First-principles data

Compound, Symmetry, System, Functional, Remark, Result
Ge4Se3S, P-1, electrons, HSE06 with spin–orbit coupling, -, (PF/τ)_max (300 K) 27 ×10¹⁰ W/(m K² s); (PF/τ)_max (600 K) 60 ×10¹⁰ W/(m K² s); (PF/τ)_max (900 K) 87 ×10¹⁰ W/(m K² s)
PbLa₃VO₈, "Cmcm, no. 63", n-type carriers, HSE06 with spin–orbit coupling, -, (PF/τ)_max (300 K) 18 ×10¹⁰ W/(m K² s); (PF/τ)_max (600 K) 23 ×10¹⁰ W/(m K² s); (PF/τ)_max (900 K) 22 ×10¹⁰ W/(m K² s)
SrSnSiO₅, "C2/c, no. 15", n-type carriers, r²SCAN with spin–orbit coupling, -, (PF/τ)_max (300 K) 2.7 ×10¹⁰ W/(m K² s); (PF/τ)_max (600 K) 7.5 ×10¹⁰ W/(m K² s); (PF/τ)_max (900 K) 13 ×10¹⁰ W/(m K² s)
Ag₂HgGeTe₃Se, "Cm, no. 8", n-type carriers, r²SCAN with spin–orbit coupling, "The undoped crystal's own electrons and holes change the coefficient by 10 μV/K or more up to 10¹⁸ per cm³ at 300 K, up to 10¹⁹ at 600 K and up to 10¹⁹ at 900 K, and the second set's often at heavier doping and lower temperature too. Those values hang on the gap, and on giving electrons and holes the same relaxation time. r2SCAN usually makes a gap too narrow. HSE06 gives these bands a gap of 0.38 eV", (PF/τ)_max (300 K) 4.9 ×10¹⁰ W/(m K² s); (PF/τ)_max (600 K) 17 ×10¹⁰ W/(m K² s); (PF/τ)_max (900 K) 31 ×10¹⁰ W/(m K² s)
Sn₂OF₅, "C2/m, no. 12", n-type carriers, r²SCAN with spin–orbit coupling, -, (PF/τ)_max (300 K) 2.9 ×10¹⁰ W/(m K² s); (PF/τ)_max (600 K) 8.0 ×10¹⁰ W/(m K² s); (PF/τ)_max (900 K) 14 ×10¹⁰ W/(m K² s)
Ba₄Te₃Se, "Cmmm, no. 65", n-type carriers, HSE06 with spin–orbit coupling, -, (PF/τ)_max (300 K) 10 ×10¹⁰ W/(m K² s); (PF/τ)_max (600 K) 28 ×10¹⁰ W/(m K² s); (PF/τ)_max (900 K) 52 ×10¹⁰ W/(m K² s)
Ba₂MgP₂, "Cmc2₁, no. 36", positive charge carriers (holes), HSE06 with spin–orbit coupling, -, (PF/τ)_max (300 K) 7.2 ×10¹⁰ W/(m K² s); (PF/τ)_max (600 K) 19 ×10¹⁰ W/(m K² s); (PF/τ)_max (900 K) 28 ×10¹⁰ W/(m K² s)
Ca₁₀(PO₄)₆Se, "P3̄, no. 147", n-type carriers, r²SCAN with spin–orbit coupling, -, (PF/τ)_max (300 K) 4.3 ×10¹⁰ W/(m K² s); (PF/τ)_max (600 K) 11 ×10¹⁰ W/(m K² s); (PF/τ)_max (900 K) 16 ×10¹⁰ W/(m K² s)
Sr₂MgAsP, "Cmc2₁, no. 36", n-type carriers, r²SCAN with spin–orbit coupling, -, (S²σ/τ)_max at room temperature subject to abs(S) ≥ 100 μV/K 3.8 ×10¹⁰ W/(m K² s); (S²σ/τ)_max at T = 600 K subject to abs(S) ≥ 100 μV/K 17 ×10¹⁰ W/(m K² s)
matlockite-type SrClF, "P4/nmm, no. 129", n-type carriers, r²SCAN with spin–orbit coupling, -, (PF/τ)_max (300 K) 3.3 ×10¹⁰ W/(m K² s); (PF/τ)_max (600 K) 9.3 ×10¹⁰ W/(m K² s); (PF/τ)_max (900 K) 18 ×10¹⁰ W/(m K² s)
perovskite HgTiO₃, "R3̄c, no. 167", positive charge carriers (holes), r²SCAN with spin–orbit coupling, -, (PF/τ)_max (300 K) 10 ×10¹⁰ W/(m K² s); (PF/τ)_max (600 K) 29 ×10¹⁰ W/(m K² s); (PF/τ)_max (900 K) 42 ×10¹⁰ W/(m K² s)
MgInAlS₄, "I4̄, no. 82", positive charge carriers (holes), r²SCAN with spin–orbit coupling, -, (PF/τ)_max (300 K) 22 ×10¹⁰ W/(m K² s); (PF/τ)_max (600 K) 29 ×10¹⁰ W/(m K² s); (PF/τ)_max (900 K) 32 ×10¹⁰ W/(m K² s)